Simulation summary

With hybrid DFT (HSE06), we obtain for KCaP (P4/nmm) a calculated min. direct gap of 1.557 eV.